DFT results

[HSE06] O vacancy near the interface of HfO2/SiO2 on Si(001) (model 2), 0.3 Å into amorphous HfO2 from interface 3 (the second SiO2/HfO2 interface), site bonded to 3 Hf (remark: one site in one model; one charge is only metastable; the glass itself may hold the carrier; the defect moves or rebonds away from this site; not converged with the cell's size; a lower structure may be missing; this method missed its lab check; includes rebonding): mass-weighted displacement ΔQ between the charge states (+2/0) = 25.6 amu^½ Å
[HSE06] cubic yttrium(III) oxide, Ni at an interstitial site, in the lowest-lying minimum on its diffusion path (remark: the supercell may bias an open shell's anisotropy; not checked against measurements): lowest principal value of the elastic dipole (positive if it expands the crystal) (charge +2, Fermi level at the valence band top) = 3.2 eV, middle principal value of the elastic dipole (positive if it expands the crystal) (charge +2, Fermi level at the valence band top) = 3.2 eV, highest principal value of the elastic dipole (positive if it expands the crystal) (charge +2, Fermi level at the valence band top) = 9.8 eV
[rev-vdW-DF2] reaction Co(iPr-amd)2* + H* → Co(iPr-amd)* + HiPr-amd* on Co(0001), HiPr-amd: N,N'-diisopropylacetamidine, iPr-amd: N,N'-diisopropylacetamidinate (remark: this method missed its lab check; a lower minimum lies just before the saddle; DFT didn't follow the whole path): activation barrier from the separately adsorbed reactants = 0.98 eV
[RPBE-D3//r2SCAN+rVV10] W(CO)6 on defective single-layer MoS2 (unsupported), with 1 in 16 S sites of the top S layer vacant, coverage 0.72 per nm², reacted: split into WC5O5 (unbound) and CO (on Mo), 1 W-C bond opened and 1 W-O bond formed (remark: not checked against measurements; other products may be lower): reactive adsorption energy from the gas (negative if exothermic) = -0.63 eV
[HSE06 on r2SCAN geometries] non-crystalline In-Ga oxide of metal composition In:Ga = 1:2, O atom (bonded to 3 In and 1 Ga; 3.70 Å from the defect) at interstitial H (charge -1; as H on metal; nearest metals Ga at 1.7 Å, In at 1.9 Å, Ga at 3.1 Å, Ga at 3.2 Å and In at 3.2 Å) (remark: such values missed their lab check; a learned potential made the glass; usually not the lowest form at this charge; includes a lasting rearrangement of the glass): quadrupole coupling C_Q of ¹⁷O = 2.03 MHz
[ωB97M-V with measured sublimation enthalpies] the reaction Ir(acac)(CO)2(g) + 3/2 N2H4(g) → Ir(s) + 3 HCN(g) + 4 CO(g) + 5 H2(g), acac: acetylacetonate (remark: this method missed its lab check): reaction enthalpy at 298 K = 5.34 eV
[r2SCAN+rVV10] H/Ge(001)-(2×1) (fully covered apart from the reacting sites), band of the symmetric Ge-H stretch of GeH3 bonded to Ge (2 modes per cell) at the reacting site after the step Ge2H6(g) → GeH3* + GeH3* (at the two atoms of one dimer (bare Ge and bare Ge)), computational cell 2.6 nm² in area (remark: the product may have lower forms): mean length of the stretching bonds = 1.530 Å, Cartesian force constant between the bond's two atoms (along the bond) = 15.7 eV/Å²
[r2SCAN + one-dimensional multiphonon theory with HSE06 coupling] β-silicon nitride, complex of Al substituting for Si and a N vacancy, N site surrounded by 3 Si atoms averaging 1.74 Å away, m_tot(q = -1) = 1 μB, m_tot(q = -2) = 0 μB (remark: the pair isn't bound at some charges; other routes probably dominate; such values missed their lab check badly, and real capture can be far faster): direct multiphonon capture cross-section at 300 K (electron capture at charge -1) = 2.6e-21 cm², direct multiphonon capture cross-section at 300 K (hole capture at charge -2) = 4e-24 cm²
[r2SCAN on r2SCAN+rVV10 geometries] amorphous SiOCN network in which 11% of the atoms are hydrogen (simulation cell Si40O40N18C10H14), reaction Si-C + CH3OH → Si-OCH3 + H-C of one molecule with one Si-C bond, site picked for a low transition state and a low product: 1.98 Å bond, attacked Si coordinated by 2 O, 1 N and 1 C, leaving C coordinated by 2 H and 2 Si at 97°, 109°, 140° to the bond (remark: not checked against measurements; the glass is a bond-switching model): energy of the molecule beside the bond before it reacts (relative to the free gas and the empty glass) = 0.68 eV
[rev-vdW-DF2//r2SCAN+rVV10] W(110) + 7.1 Br/nm² (adsorbed on the bare surface), periodic surface cell, 0.85 nm² in area (remark: r2SCAN+rVV10 missed its lab check on level shifts): work function = 4.33 eV, change in work function from the unmodified surface = -0.67 eV
[r2SCAN+rVV10] α-cristobalite SiO2(101) with 4.9 single silanols per nm², band of the O-H stretch of hydrogen-bonded OH bonded to Hf and Si (one mode per cell) at the reacting site before the step O-HfBr3* + NH3 → O-HfBr2(NH2)* + HBr (earlier: HfBr4 binds at O-H and loses Br as HBr), 1.6 nm² cell (remark: such values missed their lab check in r2SCAN+rVV10): harmonic wavenumber = 3511 cm-1, harmonic wavenumber with D in place of H = 2557 cm-1
[r2SCAN+rVV10] SiH2Cl2 on (2×2)-reconstructed GaAs(100) with one H per surface As dimer, undissociated, 0.78 molecules/nm²: deformation energy of the surface = 0.01 eV, deformation energy of the adsorbate = 0.01 eV, interaction energy of the deformed adsorbate and surface = -0.43 eV, nonlocal dispersion term of the adsorption energy = -0.28 eV, zero-point energy change on adsorption = 0.01 eV, highest harmonic wavenumber of the adsorbate = 2291 cm-1